Simulation summary

## gaseous Ru(Me-amd)2⁺, doublet, cation of: bis(N,N'-dimethylacetamidinato)ruthenium
ωB97X-D3(BJ) results
remark: a ground state's spin is unsure
shortest distance from the central ruthenium atom to a ligand nitrogen atom: 1.892 Å
maximum Ru–N distance (central atom to ligand): 2.094 Å
N-Ru-N bond angle (min.): 65 deg
largest nitrogen–ruthenium–nitrogen bond angle: 170 deg

## gaseous Ru(Me-amd)⁻, quintet, anion of: (N,N'-dimethylacetamidinato)ruthenium
ωB97X-D3(BJ) results
shortest distance from the central ruthenium atom to a ligand nitrogen atom: 2.267 Å
maximum Ru–N distance (central atom to ligand): 2.272 Å
N–Ru–N angle: 59 deg